Within RPBE, asymmetric coincidence-site-lattice boundary Σ23 (5 -14 3)/(-5 -13 6) in bcc Mo, misoriented by 40.5°, with interstitial C (MLIP stability rank 78/82 (rank 1 most stable), solute coverage 0.66 atoms/nm²) (remark: not checked against measurements) is found to have an energy of segregation from the most favorable bulk Mo site (negative for exothermic segregation) of -0.13 eV.